DFT results

Crystal	Symmetry	Theory	Mean distance d_avg of the 7 nearest atoms from the Hf site [Å]
WHfSi2	P21/m	r2SCAN	2.697